First-principles data

Q: What does vdW-DF-cx give for I-WCu2Se4?
A: The ΔHf is -0.25 eV per atom.

Q: What does r2SCAN give for Ac3Au2Si2 in Imm2?
A: The ΔHf is -0.79 eV per atom.

Task: estimate the r2SCAN result for Al6SmLa2 in P6/mmm.
Answer: ΔHf -0.51 eV per atom

Q: What does r2SCAN give for chalcopyrite InAgTe2?
A: The ΔHf is -0.38 eV per atom.
Measurements on it find a formation enthalpy of -123 kJ/mol.